Simulation summary

| crystal | space group | case | theory | remark | result | measured |
|---|---|---|---|---|---|---|
| Pb₂TeCl₂ | P-3m1 | - | DFT-LDA | - | energy of formation -1.05 eV per atom | - |
| TaRhCoMn | I-4m2 | - | MACE-MPA-0 (machine-learned potential) | - | bulk modulus 170 GPa | - |
| RuIr | P-6m2 | - | DFT-LDA | - | volume 13.5 Å³ per atom | - |
| La2O3 | C2/m | - | HSE06 hybrid DFT | - | calculated band gap 5.33 eV | La2O3 (P-3m1): band gap = 6.0 eV |
| Ga₃N₂As | P3m1 | +2% biaxial strain in (10-10), no Poisson relaxation | PET-MAD-S 1.6 (machine-learned potential) | without LO-TO splitting | top optical phonon 644 cm⁻¹ | - |
| P₂Se | P2₁/m | +1.5% biaxial strain parallel to (001) | DFT-LDA | without LO-TO splitting | top optical phonon 445 cm⁻¹ | - |
| WRh4 | I4/m | on the lattice of CrRh4 | PET-OMat-S (machine-learned potential) | without LO-TO splitting | top optical phonon 237 cm⁻¹ | - |
| KZrO₃ | C2/m | - | MACE-MPA-0 (machine-learned potential) | - | shear modulus (Hill average) 38.31 GPa; Young's modulus (Hill average) 101.2 GPa; Poisson's ratio (Hill average) 0.321; longitudinal speed of sound in a polycrystal 6.107 km/s; transverse speed of sound in a polycrystal 3.135 km/s; elastic Debye temperature 422.1 K | - |
| TaNb₂V₂N₅ | P3m1 | - | HSE06 hybrid DFT | doubtful: it includes the strain energy of another functional's geometry | energy of formation -1.23 eV per atom | - |
| CoPt4Zn | P4/mmm | - | AM05 | - | net moment 0.45 μB per atom | - |
| Al₂NP | P3m1 | - | DFT-LDA | doubtful: it includes the strain energy of another functional's geometry | energy of formation -0.83 eV per atom | - |
| LaGeN₂F | Cmcm | under uniaxial strain of -0.8% in the [100] direction | DD-RSH-CAM | - | calculated band gap 3.35 eV | - |